Compound; Space group; Case; Theory; Remark; Result
CHCHCHCHCCH* → CHCCHCHCHC* + H* on N/Ti-terminated TiN(100); -; -; rev-vdW-DF2; not checked against measurements; reaction energy for separately adsorbed reactants and products 0.81 eV
wurtzite GaN; P6_3mc, no. 186; defect pair of substitutional sulfur on the nitrogen site and a gallium vacancy defect, charge +1, spin 3/2, about C3v symmetry, nucleus: Ga with 4 N at 1.94 to 1.98 Å, 4.95 Å from the atom with the most spin; PBEsol on HSE06 geometries; the ground state is unsure; "CQ(⁶⁹Ga) 7.57 MHz; local spin population from Voronoi analysis 0.000 electrons"
rutile GeO2; -; defect pair of substitutional nitrogen on the oxygen site and substitutional nitrogen on the oxygen site, charge +2, C1 symmetry, local vibrational mode: the only one found about its light atoms, mainly a stretch of N-N; RPBE at r2SCAN's lattice; its lab check passed, but had no case like this; mode frequency (harmonic) 1558 cm⁻¹
AlH(CH3)2* → Al(CH3)2* + H* step on RuAl(100) with Al termination and 3.1 Cp per nm² preadsorbed; -; 1.61 nm² surface supercell; rev-vdW-DF2; -; "Al-H separation at the saddle point for the dissociating bond 3.37 angstrom; ν_imag of the transition state (magnitude, slab frozen) 218 cm⁻¹; q_Bader(ads) at the TS -0.37 e; zero-point vibrational energy correction to the forward reaction barrier -0.05 eV"
gaseous Zr(NHMe)(NMe2)3; -; name: tris(dimethylamido)(methylamido)zirconium; G0W0@ωB97X-D3(BJ)//ωB97X-D3(BJ); not checked against measurements; "negative of the energy of occupied level 7 relative to vacuum, counted from the highest, degenerate levels grouped 12.8 eV; negative of the energy of occupied level 8 relative to vacuum, counted from the highest, degenerate levels grouped 13.6 eV; negative of the energy of occupied level 9 relative to vacuum, counted from the highest, degenerate levels grouped 13.7 eV; negative of the energy of occupied level 10 relative to vacuum, counted from the highest, degenerate levels grouped 14.4 eV; negative of the energy of occupied level 11 relative to vacuum, counted from the highest, degenerate levels grouped 14.8 eV; negative of the energy of occupied level 12 relative to vacuum, counted from the highest, degenerate levels grouped 15.1 eV"
hydroxylated m-HfO2(001) at a bridging OH coverage of 7.6 nm⁻²; -; "C atom (in C9H17N2Zr; bonded to H, 2 C and Zr; one of 5 alike) of the adsorbed product of the step O-H* + ZrCp(NMe2)3 → O-Zr(C5H5)(NMe2)2* + HNMe2, surface coverage 0.95 nm⁻²"; r2SCAN ΔSCF on r2SCAN+rVV10 geometries; "its lab check passed, but had no case like this; the product may have lower forms"; C 1s binding energy (referenced to the vacuum level of the adsorbate-free surface, calibrated to one measured line) 289.79 eV
O diffusion along the Σ19 (116)[1-10] symmetric tilt grain boundary in bcc Mo; -; -; r2SCAN; this method missed its lab check; segregation energy referenced to the solute's lowest-energy site in bulk Mo (negative values favor segregation) -2.73 eV
wurtzite AlN; P63mc; C on N's site next to Y on Al's site, charge 0, spin 1/2, about C3v symmetry, nucleus: Al with 3 N at 1.88 to 1.89 Å and 1 C at 1.94 Å, 1.94 Å from the atom with the most spin, mean of 3 alike; HSE06; -; "e²qQ/h of ²⁷Al -2.92 MHz; η 0.59; local spin population from Voronoi analysis 0.006 electrons; s-orbital spin population in the atom's PAW sphere -0.003 electrons; l = 1 component of the spin population in the atom's PAW sphere -0.004 electrons; d-projected spin magnetization within the atom's PAW sphere 0.006 electrons"
the reaction Co(tmeda)Cl2* → Co(CH3N(CH3)CH2CHN(CH3)CH3)Cl2* + H* on Si-terminated CoSi2(111); -; tmeda: tetramethylethylenediamine; harmonic transition-state theory on optB88-vdW//rev-vdW-DF2; "the same calculation in rev-vdW-DF2 missed its lab check on barriers; a bond is so stretched that an adsorbate may be little more than its pieces; the barrier may be far too high, as the path may not begin at the reactant's lowest pose; only an estimate, as no saddle converged"; log10 of the reverse rate coefficient in s⁻¹ per surface site at 300 °C, for unit coverages of the reacting species 5.2
InP; F-43m, no. 216; P-site N at the 90° In-core Shockley partial, Burgers vector 1/6⟨112⟩, line along ⟨110⟩, glide plane (111), core structure: glide set, with the double-period reconstruction, one defect per 16.7 Å of line; HSE06 on r2SCAN geometries; not checked against measurements; "most stable charge state at the dislocation core with the Fermi level 64% of the way up the gap 0.00 e; equilibrium charge state q in the bulk for EF = E_VBM + 64% of Eg 0.00 e"
gallium zinc oxide (amorphous, 1 Ga per 2 Zn); -; "O atom (of a hydroxyl; neighbours Zn at 2.05 Å (which has 4 O), Ga at 2.19 Å (5 O), Zn at 2.19 Å (5 O); H at 0.968 Å; 0.97 Å from the defect) at interstitial H (charge -1; as a hydroxyl; nearest metals Zn at 2.5 Å, Zn at 2.6 Å, Ga at 2.7 Å, Zn at 2.7 Å and Ga at 2.7 Å)"; LAK ΔSCF on r2SCAN geometries; "a learned potential made the glass; metals trap two of the electrons, and in HSE06 such forms are almost never as stable as charge +1; includes a lasting rearrangement of the glass; without the cell's charged background, about 0.2 eV higher per unit of positive charge"; ΔBE(O 1s) relative to the O mean in the defect-free film 1.50 eV
gallium zinc oxide (amorphous, 1 Ga per 5 Zn); -; "Zn atom (bonded to 3 O; 3.91 Å from the defect) at an O vacancy holding one H (charge -1; as H on metal; the missing O was bonded to 4 Zn; nearest metals Zn at 1.6 Å, Zn at 1.8 Å, Zn at 1.8 Å, Zn at 2.5 Å and Zn at 3.4 Å)"; r2SCAN; "not checked against measurements; a learned potential made the glass; metals trap two of the electrons, and in HSE06 such forms are almost never as stable as charge +1; without the cell's charged background, about 0.2 eV higher per unit of positive charge; with the core hole its sign may differ"; "initial-state ΔBE(Zn 1s) vs. the Zn mean in the defect-free film 0.72 eV; initial-state chemical shift of the Zn 1s XPS binding energy from the same atom's defect-free value 0.15 eV"